DFT results

Task: estimate the HSE06 on r²SCAN geometries result for an In atom (bonded to 6 O; 2.83 Å from the defect) at interstitial H (charge +1; as a hydroxyl; nearest metals Ga at 2.5 Å, In at 2.7 Å, In at 2.7 Å, In at 2.8 Å and Zn at 3.1 Å) in InGaZnO₄ (amorphous, low density, 5.53 g/cm³) (remark: such values missed their lab check, which had only other elements; a learned potential made the glass).
Answer: ¹¹⁵In NMR quadrupolar coupling parameter C_Q 207 MHz